First-principles data

| compound | space group | system | experiment | method | remark | result |
|---|---|---|---|---|---|---|
| CaLa2InN | P4/mmm | - | - | hybrid DFT (HSE06) | without LO-TO splitting | highest phonon wavenumber at q = 0 (without LO–TO splitting) 298 cm^-1 |
| Ta5Ru | Cmmm | - | - | hybrid DFT (HSE06) | - | atomic volume 17.1 Å³/atom |
| MgLu2GeO6 | R3 | - | - | SevenNet-0+D3(BJ) (machine-learned potential) | - | Voigt–Reuss–Hill shear modulus 73.07 GPa; VRH-averaged elastic modulus E 185.2 GPa; C11 292.6 GPa; C12 139.9 GPa; C13 72.81 GPa; C33 144.8 GPa |
| CsCl-type CoFe | - | (110) plane strained biaxially by -2.4% | unstrained CoFe (Pm-3m): ordered moment = 2.9 μB (for Fe, ordered alloy, neutron diffraction and magnetometer) | r2SCAN+SOC | - | electronic DOS in a window of about ±0.2 eV centered on the Fermi energy 0.401 states/eV per atom; largest local magnetic moment (spin contribution) 2.997 Bohr magnetons; magnitude of the largest atomic orbital magnetic moment 0.058 Bohr magnetons |